Calculated properties

* SrGaSiH in P3m1: r2SCAN meta-GGA Vzz(Sr) 3.31 ×10²¹ V/m², asymmetry parameter of the electric field gradient at Sr 0.00, absolute value of eQV_zz/h at the strontium nucleus 24.4 MHz, highest zero-field quadrupole resonance frequency of the Sr nuclei 4.06 MHz, Vzz(Ga) 6.42 ×10²¹ V/m², asymmetry parameter of the electric field gradient at Ga 0.00
* Y2Au2Zn3 in #12: r2SCAN meta-GGA Vzz(Y) 1.68 ×10²¹ V/m², asymmetry parameter of the electric field gradient at Y 0.10
* Cs2ThBr4Cl2 in #12: r2SCAN+rVV10 Vzz(Cl) 2.12 ×10²¹ V/m², asymmetry parameter of the electric field gradient at Cl 0.68, absolute value of eQV_zz/h at the chlorine nucleus 4.20 MHz, highest zero-field quadrupole resonance frequency of the Cl nuclei 2.25 MHz
* HfZr2Pt in #123: r2SCAN meta-GGA Vzz(Hf) 20.4 ×10²¹ V/m², asymmetry parameter of the electric field gradient at Hf 0.00, absolute value of eQV_zz/h at the hafnium nucleus 1661 MHz, highest zero-field quadrupole resonance frequency of the Hf nuclei 356 MHz, Vzz(Zr) 1.85 ×10²¹ V/m², asymmetry parameter of the electric field gradient at Zr 0.00
* CuInS2 in R3m: r2SCAN meta-GGA Vzz(Cu) 7.30 ×10²¹ V/m², asymmetry parameter of the electric field gradient at Cu 0.00, absolute value of eQV_zz/h at the copper nucleus 38.9 MHz, highest zero-field quadrupole resonance frequency of the Cu nuclei 19.4 MHz, Vzz(In) -11.6 ×10²¹ V/m², asymmetry parameter of the electric field gradient at In 0.00
* LiFeGaF6 in #102: r2SCAN+U Vzz(Li) -0.062 ×10²¹ V/m², asymmetry parameter of the electric field gradient at Li 0.42, absolute value of eQV_zz/h at the lithium nucleus 0.060 MHz, highest zero-field quadrupole resonance frequency of the Li nuclei 0.031 MHz, Vzz(Fe) 18.9 ×10²¹ V/m², asymmetry parameter of the electric field gradient at Fe 0.17
* Ca3MgAl in #63: r2SCAN meta-GGA Vzz(Mg) -0.25 ×10²¹ V/m², asymmetry parameter of the electric field gradient at Mg 0.00, absolute value of eQV_zz/h at the magnesium nucleus 1.20 MHz, highest zero-field quadrupole resonance frequency of the Mg nuclei 0.361 MHz, Vzz(Al) 0.26 ×10²¹ V/m², asymmetry parameter of the electric field gradient at Al 0.09
* Mg3Au4Al2 in C2/m: r2SCAN meta-GGA Vzz(Al) -1.70 ×10²¹ V/m², asymmetry parameter of the electric field gradient at Al 0.05, absolute value of eQV_zz/h at the aluminum nucleus 6.03 MHz, highest zero-field quadrupole resonance frequency of the Al nuclei 1.81 MHz
* Ta4Nb3W in Pmna: r2SCAN meta-GGA Vzz(W) -2.76 ×10²¹ V/m², asymmetry parameter of the electric field gradient at W 0.91
* La3Nb2P2N4 in #139: r2SCAN meta-GGA Vzz(Nb) 18.5 ×10²¹ V/m², asymmetry parameter of the electric field gradient at Nb 0.00, absolute value of eQV_zz/h at the niobium nucleus 143 MHz, highest zero-field quadrupole resonance frequency of the Nb nuclei 23.8 MHz, Vzz(P) -0.53 ×10²¹ V/m², asymmetry parameter of the electric field gradient at P 0.00
* TiNbAu4 in #123: r2SCAN meta-GGA Vzz(Ti) 2.16 ×10²¹ V/m², asymmetry parameter of the electric field gradient at Ti 0.00, absolute value of eQV_zz/h at the titanium nucleus 12.9 MHz, highest zero-field quadrupole resonance frequency of the Ti nuclei 2.77 MHz, Vzz(Nb) 4.41 ×10²¹ V/m², asymmetry parameter of the electric field gradient at Nb 0.00
* Pd6Au5Zn in #65: r2SCAN meta-GGA Vzz(Zn) 0.17 ×10²¹ V/m², asymmetry parameter of the electric field gradient at Zn 0.69, absolute value of eQV_zz/h at the zinc nucleus 0.515 MHz, highest zero-field quadrupole resonance frequency of the Zn nuclei 0.143 MHz
* Zr3IrCu2 in #65: r2SCAN meta-GGA Vzz(Cu) -0.30 ×10²¹ V/m², asymmetry parameter of the electric field gradient at Cu 0.79, absolute value of eQV_zz/h at the copper nucleus 1.58 MHz, highest zero-field quadrupole resonance frequency of the Cu nuclei 0.869 MHz
* Ba3SrAg in #11: r2SCAN meta-GGA Vzz(Sr) -2.37 ×10²¹ V/m², asymmetry parameter of the electric field gradient at Sr 0.97, absolute value of eQV_zz/h at the strontium nucleus 17.5 MHz, highest zero-field quadrupole resonance frequency of the Sr nuclei 2.68 MHz, Vzz(Ag) 5.93 ×10²¹ V/m², asymmetry parameter of the electric field gradient at Ag 0.40
* Ca2MgPt4Sn3 in #115: r2SCAN meta-GGA Vzz(Ca) 0.89 ×10²¹ V/m², asymmetry parameter of the electric field gradient at Ca 0.02, absolute value of eQV_zz/h at the calcium nucleus 0.878 MHz, highest zero-field quadrupole resonance frequency of the Ca nuclei 0.188 MHz, Vzz(Mg) 0.36 ×10²¹ V/m², asymmetry parameter of the electric field gradient at Mg 0.00
* CsMoP2O7 in #14: r2SCAN+U Vzz(Cs) -8.49 ×10²¹ V/m², asymmetry parameter of the electric field gradient at Cs 0.68, absolute value of eQV_zz/h at the cesium nucleus 0.704 MHz, highest zero-field quadrupole resonance frequency of the Cs nuclei 0.144 MHz, Vzz(Mo) -1.07 ×10²¹ V/m², asymmetry parameter of the electric field gradient at Mo 0.36